Simulation summary

Task: estimate the PBE+D3(BJ) result for Sn5ZnO6 (P4mm, #99).
Answer: volume 17.3 Å³ per atom

Q: What does GFN1-xTB (tight binding) give for TaSi4C3Ge2 (R3m, #160)?
A: The volume is 14.5 Å³ per atom.